Simulation summary

Calculations on the reaction O-H* + Hf(NMe2)4 → O-Hf(NMe2)3* + HNMe2 (Hf(NMe2)4 = tetrakis(dimethylamido)hafnium) at a full inhibitor layer of 1,3-diisopropylimidazol-2-ylidene (bound by IiPr + H* → C9H17N2*; 0.7 per nm²) on amorphous SiO2 surface with an OH density of 4.1 nm⁻² (surface cell area 1.45 nm²) with rev-vdW-DF2//r²SCAN+rVV10 (remark: not checked against measurements; from a constrained structure, not a true saddle; one patch of a glass that a learned potential made; the slab has a lower form) yield a transition-state energy (relative to the separated reactants) of -0.96 eV and an activation barrier (from the adsorbed state) of 0.26 eV.
With rev-vdW-DF2//r²SCAN+rVV10, we obtain for the reaction O-H* + Hf(MeCp)2Me2 → O-Hf(MeCp)2Me* + CH4 (Hf(MeCp)2Me2 = dimethylbis(methylcyclopentadienyl)hafnium) at a full inhibitor layer of aniline (bound by aniline + OH* → C6H6N* + H2O; 4.2 per nm²), less one molecule per cell, on amorphous HfO2 surface with an OH density of 6.7 nm⁻² (surface cell area 1.19 nm²) (remark: not checked against measurements; a surface atom is drawn up, over an unknown barrier; an unconfirmed saddle; one patch of a glass that a learned potential made) a transition-state energy (relative to the separated reactants) of 1.44 eV, an activation barrier (from the adsorbed state) of 2.16 eV and a shift of the transition-state energy by the inhibitor (inhibited less uninhibited surface, each at its best site) of 1.73 eV.
Calculations on the reaction Ru(EtCp)(dmpd) → Ru(EtCp)* + dmpd* (Ru(EtCp)(dmpd) = (2,4-dimethylpentadienyl)(ethylcyclopentadienyl)ruthenium) at a full inhibitor layer of aniline (bound by aniline → C6H6N* + ½ H2; 4.5 per nm²), less one molecule per cell, on bare TiN(100) (1.78 nm² cell) with r²SCAN+rVV10 (remark: not checked against measurements; a structure isn't fully relaxed; from a constrained structure, not a true saddle; the inhibitors move aside, over an unknown barrier) yield a transition-state energy (relative to the separated reactants) of 3.57 eV and a shift of the transition-state energy by the inhibitor (inhibited less uninhibited surface, each at its best site) of 3.49 eV.
With optB88-vdW//r²SCAN+rVV10, we obtain for the reaction [C5H7O2]* + Ti(NMe2)4 → NMe2* + [C5H7O2]Ti(NMe2)3 (Ti(NMe2)4 = tetrakis(dimethylamido)titanium) at a full inhibitor layer of acetylacetone (enol) (bound by Hacac + NH2* → C5H7O2* + NH3; 3.4 per nm²), less one molecule per cell, on non-crystalline Si3N4 with 4.3 surface NH2 and 4.3 surface NH per square nanometer (surface cell area 1.16 nm²) (remark: not checked against measurements; from a constrained structure, not a true saddle; its edge-sharing tetrahedra may be unusually reactive; one patch of a glass that a learned potential made; the slab has a lower form) a transition-state energy (relative to the separated reactants) of 2.98 eV and an activation barrier (from the adsorbed state) of 3.77 eV.